| formula | symmetry | functional | energy of formation [eV per atom] |
|---|---|---|---|
| Ta2Pd2AlIn | P-4m2 | DFT (PBEsol) | -0.16 |